First-principles data

crystal & space group & theory & remark & result \\
\hline
intermetallic FeNi2Pt & I-4m2 & DFT (r2SCAN) & - & intensity reflection coefficient at 450 nm 66 %; intensity reflection coefficient at 550 nm 66 %; intensity reflection coefficient at 633 nm 66 %; intensity reflection coefficient at 650 nm 64 % \\
Ba3Cr2La2O15Ti3 & Cmmm & r2SCAN+U & - & splitting between the top valence band and the next same-spin band 0.00 eV \\
Ca2AgAu & Pmc21 & DFT (r2SCAN) & - & absorption cross section per unit volume of a small sphere in water from 400 to 700 nm 38 μm²/μm³; absorption cross section per unit volume of a small sphere in water from 700 to 1350 nm 5.4 μm²/μm³ \\
gold hafnium nitride AuHfN & R-3m & DFT (r2SCAN) & - & minimum hafnium–nitrogen bond distance d_min 2.09 angstrom; Au–Au nearest-neighbor distance 2.89 angstrom \\
Br2Sc2Se & R-3m & r2SCAN+rVV10 & - & average net Bader charge per Sc atom 1.60 e; average net Bader charge per Se atom -1.69 e; average net Bader charge per Br atom -0.75 e \\
Mn3GaC & Pm-3m & DFT (r2SCAN) & - & intensity reflection coefficient at 450 nm 47 %; intensity reflection coefficient at 550 nm 48 %; intensity reflection coefficient at 633 nm 52 %; intensity reflection coefficient at 650 nm 53 % \\
intermetallic SmMgTl & P-62m & DFT (r2SCAN) & 4f levels left out & calculated Eg 0.00 eV \\
C10H14LiN5O3 & P-1 & r2SCAN+rVV10 & - & number of electrons in occupied 1s states per H atom 0.8; hydrogen 1s band centre (filled states only, valence band top at zero) -4.85 eV \\
As3La4O2Sr2 & I4/mmm & r2SCAN+rVV10 & - & principal EFG component Vzz at the Sr site -9.46 ×10²¹ V/m²; EFG asymmetry parameter η at the Sr site 0.00; magnitude of CQ(Sr) 69.7 MHz; highest ν_NQR(Sr) 11.6 MHz; principal EFG component Vzz at the La site -13.0 ×10²¹ V/m²; EFG asymmetry parameter η at the La site 0.41 \\
Cl8H2TaTl & P-1 & r2SCAN with spin–orbit coupling & - & valence-band spin-splitting energy 0.00 meV; spin-splitting parameter α of the valence band 0.00 eV Å; magnitude of the conduction-band spin splitting 0.00 meV; CB spin-splitting coefficient α 0.00 eV Å \\
calcium indium silicide Ca4InSi3 & Pmm2 & DFT (r2SCAN) & - & ⟨V_Bader⟩(Ca) 15.4 Å³; ⟨V_Bader⟩(In) 38.2 Å³; ⟨V_Bader⟩(Si) 35.0 Å³ \\
intermetallic Ti8AuSn2 & C2/m & DFT (r2SCAN) & - & calculated E_gap with SO coupling 0.00 eV \\
La3Au2Al4 & C2/m & DFT (r2SCAN) & - & interband contribution to ε2 at 3 eV 9.0; interband contribution to ε2 at 5 eV 8.0 \\
BaPd2AuP & P4/nmm & DFT (r2SCAN) & - & density of states at the Fermi level 0.58 per eV per atom \\
barium titanium niobium oxide Ba3Ti2NbO9 & P-3m1 & r2SCAN+U & - & magnetic moment per atom 0.00 Bohr magnetons per atom \\
intermetallic Y5MgAl4 & P4/mmm & DFT (r2SCAN) & - & absorption cross section per unit volume of a small sphere in water from 400 to 700 nm 14 μm²/μm³; absorption cross section per unit volume of a small sphere in water from 700 to 1350 nm 3.1 μm²/μm³ \\
manganese gallium carbide Mn4GaC2 & Cmcm & DFT (r2SCAN) & - & minimum manganese–carbon bond distance d_min 1.95 angstrom; minimum manganese–gallium bond distance d_min 2.51 angstrom \\
rubidium thallium neptunium oxide RbTl2Np3O12 & R-3m & DFT (r2SCAN) & - & valence-band separation Ev1 − Ev2 0.60 eV \\
ilmenite BiNaO3 & R-3 & DFT (r2SCAN) & - & average net Bader charge per Na atom 0.89 e; average net Bader charge per Bi atom 2.56 e; average net Bader charge per O atom -1.15 e \\
Li2CaTa2O7 & Cmcm & r2SCAN shifted to the HSE06 gap & - & refractive index at 589 nm for light polarized along a 2.06; refractive index along the b axis at 589 nm 2.03; nc(589 nm) 2.03 \\
PPdS4Tl & I4/mcm & r2SCAN+rVV10 & - & me* (∥ ab) 1.2 m_e; electron effective mass me* along the c direction 0.49 m_e \\
CaTcO4Br & C2/m & DFT (r2SCAN) & - & minimum technetium–oxygen bond distance d_min 1.71 angstrom; minimum calcium–oxygen bond distance d_min 2.35 angstrom; minimum calcium–bromine bond distance d_min 2.83 angstrom \\
intermetallic MgAu4Zn2Sn & R-3m & DFT (r2SCAN) & - & formation enthalpy -0.23 eV/atom \\
intermetallic SrCaZnSn & F-43m & DFT (r2SCAN) & - & −ε1/ε2 at 633 nm 0.28; solar absorptivity of the opaque material 38 %; T_lum (film thickness 10 nm) 33 %; interband ε2 averaged over 800–2500 nm 52 \\
cerium silver iodide CeAg3I8 & R-3m & r2SCAN+rVV10 & - & PDOS(EF) of silver 4d orbitals per eV per atom of Ag 0.59; PDOS(EF) of cerium 5d orbitals per eV per atom of Ce 0.16; PDOS(EF) of cerium 4f orbitals per eV per atom of Ce 0.47; PDOS(EF) of iodine 5p orbitals per eV per atom of I 0.81 \\
calcium zinc tin oxide CaZn3Sn4O12 & Im-3 & DFT (r2SCAN) & - & electron effective mass 0.25 m_e \\
strontium indium tin nitride Sr4InSnN2 & Amm2 & r2SCAN+rVV10 & - & shear modulus G 28.7 GPa; E 71.0 GPa; ν 0.24; density ρ 5.02 g cm⁻³; modulus of hydrostatic compression 44.8 GPa; universal anisotropy index A^U 0.23 \\
cesium cerium fluoride Cs2CeF6 & P-3m1 & hybrid DFT (HSE06) & - & calculated Eg 5.46 eV \\
LaMoBO6 & P21/c & DFT (r2SCAN) & - & C44 52.6 GPa; C55 30.2 GPa; C66 23.6 GPa; C15 -7.4 GPa; C25 -5.8 GPa; C35 5.6 GPa \\
intermetallic MoNi12Ga3 & P4/mmm & DFT (r2SCAN) & - & average net Bader charge per Mo atom 0.80 e; average net Bader charge per Ni atom -0.18 e; average net Bader charge per Ga atom 0.44 e \\
Cs2KCdF6 & Fm-3m & DFT (r2SCAN) & - & μ0M 0.058 T; spin polarization ratio at the Fermi level -100 % \\
Rb3Bi2ZrTe6 & C2/m & r2SCAN+rVV10 & - & asymptotic Curie temperature 23 K \\